Computed values

SiOCH, modeled as methylated amorphous SiO2 with 2.8 Si-CH3 and 1.4 OH per nm², SiH3Cl adsorbed, 10 Pa gas pressure, 1.45 nm² cell / transition-state theory on ωB97M-V//r2SCAN+rVV10 (remark: not checked against measurements; one patch of a glass that a learned potential made; the slab may have a lower form) / lg θeq for molecular adsorption at 250 °C, with no reactions considered -7.3